DFT results

At the r²SCAN+D3(BJ) level, ordered Cs0.5K0.5NaSe [P-4m2] (remark: doubtful: the cell and its end members may not have kept one structure) shows a ΔE_mix vs. F-43m KNaSe and F-43m CsNaSe of 9.587 meV per atom.